Simulation summary

Pb₃MgS₄ in C2/m | DFT-PBEsol | calculated bandgap energy: 0.6 eV
V₂ScYO₈ in I-4 | DFT-PBEsol | atomic volume: 11 A^3/atom
manganous oxide in P6₃mc, on the lattice of CdO | DFT-PBEsol | calculated bandgap energy: 0.0 eV; vs expt.: unstrained MnO (manganosite, Fm-3m): band gap = 3.6 eV
NiRh₂LaB in P4/mmm | optB88-vdW | calculated bandgap energy: 0.0 eV
Mg2LaAs2 in P-3m1 | DFT-PBEsol | second-order elastic constant C33: 105.3 GPa | second-order elastic constant C44: 51.17 GPa | Poisson's ratio (Voigt–Reuss–Hill average): 0.254 | speed of sound (longitudinal, polycrystalline): 4.970 km s⁻¹ | polycrystalline transverse sound velocity: 2.856 km s⁻¹ | Debye temperature (elastic): 329.4 K
ZrMgN₂ in R-3m, -1% biaxial strain in the (0001) plane | DFT-PBEsol | atomic volume: 11 A^3/atom
HfSnO₃ in R-3c | MS0 | heat of formation: -2.6 eV atom⁻¹
Ba2CuO3 in Immm, +1.5% biaxial strain in the (001) plane, other dimensions held | DFT-r2SCAN | DOS within ~0.2 eV of EF: 0.116 states/eV per atom | E(ε) − E(0): 4.606 meV atom⁻¹ | average in-plane normal stress (+ tensile, − compressive): 2.772 GPa
α-oxygen, at 4.5 GPa | rVV10 | largest single-site spin moment (m_max): 0.645 μB
ScTiMn4 in F-43m | DFT-r2SCAN (remark: doubtful) | DOS within ~0.2 eV of EF: 0.445 states/eV per atom | spin polarization near the Fermi level: 54.25 % | second-order elastic constant C11: 248.5 GPa | second-order elastic constant C12: 116.6 GPa | second-order elastic constant C44: -191.7 GPa | largest single-site spin moment (m_max): 1.451 μB
Hg₃ZnSe₄ in I-42m | Stillinger-Weber (force field) (remark: without LO-TO splitting) | top zone-centre optical mode: 294 1/cm
RbGeP in R3m | M05 | calculated lowest direct bandgap: 2.099 eV